formula & symmetry & system & theory & remark & result \\
\hline
MnPtSe2S2 & P2/m & - & r2SCAN+rVV10+SOC & not the ground state & largest on-site spin moment 3.285 μB; magnitude of the largest atomic orbital magnetic moment 0.008 μB \\
FeCoTe4 & P2/m & - & HSE12 & - & largest on-site spin moment 3.002 μB \\
double perovskite Sr2CuOsO6 & - & - & HISS & - & largest on-site spin moment 1.135 μB \\
(001)-oriented monoclinic TiVO4 surface & C2/m, monoclinic & film thickness 6.2 Å & MVS & - & largest on-site spin moment 0.947 μB \\